First-principles data

Compound  Space group  Functional  Remark  top zone-centre optical mode [cm-1]
Li5H4F  C2/m  DFT-r2SCAN  without LO-TO splitting  1099